Simulation summary

DFT (PBE) run on Al2Ga3In3N8 in Cm, Al-site Hg (site 1 of 2), 1 out of 4 finished: lattice constant a = 22.63 angstrom, b = 3.354 angstrom, c-axis length = 5.840 angstrom, average distance from the dopant site to its 4 nearest neighbors = 2.269 angstrom, ΔV/V (per-atom volumes) = 3.104 %
r2SCAN meta-GGA run on fcc actinium, Cs substitutional, 3.7% Cs substitution finished: lattice constant a = 5.725 angstrom, average distance from the dopant site to its 12 nearest neighbors = 4.149 angstrom, ΔV/V (per-atom volumes) = 1.660 %
DFT (PBEsol) run on (0001) Al3Cu2 surface in P-3m1, 15.0 Å thin film (remark: doubtful) finished: density of electronic states g(E) within roughly 0.2 eV on either side of the Fermi level = 0.306 states/eV per atom
DFT (PBE) run on Cd4HgMg2Te8Zn in Imm2, neutral missing Mg atom (site 1 of 2), 32-site supercell (remark: doubtful: the moment doesn't fit the electron count, so bands are partly filled on this k-mesh) finished: total magnetization of the cell = 0.747 μ_B, maximum spin magnetic moment on a single atom = 0.084 μ_B
DFT (PBEsol) run on CrB-type nickel monoboride, Ni-site Ag, 1 out of 12 finished: lattice constant a = 2.959 angstrom, b = 7.382 angstrom, c-axis length = 2.982 angstrom, average distance from the dopant site to its 7 nearest neighbors = 2.283 angstrom, ΔV/V (per-atom volumes) = 3.881 %
DFT-LDA run on Mo2S2SeTe in P3m1, neutral Mo antisite on the Se site (site 2 of 2), relative to the pure elements, supercell of 36 atoms (remark: doubtful: it includes the strain energy of another functional's geometry) finished: E_f = 5.0 eV
DFT (PBE) run on Ge2SiSn in R3m finished: density of electronic states g(E) within roughly 0.4 eV on either side of the Fermi level = 0.078 states/eV per atom
DFT-LDA run on TiNbAl6 in C2/m, neutral Al vacancy (next to 8 Al, 2 Nb and 2 Ti), 24-atom cell finished: average outward movement of the atoms coordinating the defect site = -0.017 angstrom, largest displacement of a host atom = 0.077 angstrom
PBE0@PBE run on (001) B1 sodium chloride surface, 5.6 Å thin film finished: E_vac − E_CBM = 1.1 eV [measured: NaCl (Fm-3m): electron affinity 0.5 eV]
r2SCAN+rVV10 run on Se3TaTeW in P3m1, neutral interstitial Te, 24-site supercell finished: density of electronic states g(E) within roughly 0.4 eV on either side of the Fermi level = 0.265 states/eV per atom
HSE06@PBE run on GeHf2O8Si in I-4 finished: calculated largest Eg near the Fermi energy = 6.529 eV, calculated E_LUMO − E_HOMO = 6.529 eV
DFT (PBEsol) run on indium (In) in Im-3m, (111) slab, 10.7 Å thin film finished: average distance from each atom to its closest neighbor = 3.081 angstrom, film thickness (nucleus to nucleus) = 8.938 angstrom, min. internuclear distance = 2.936 angstrom